First-principles data

Crystal	Theory	Remark	Upper-bound log10 k(p→∞) at 200 °C, with k in s⁻¹	Upper-bound log10 k(p→∞) at 300 °C, with k in s⁻¹	Upper-bound log10 k(p→∞) at 400 °C, with k in s⁻¹
gas-phase reaction [Mg(NHMe)2]2 → 2 Mg(NHMe)2	a collision-limit estimate on ωB97M(2)//PBE0-D3(BJ)	not checked against measurements	-8.4	-3.5	0.0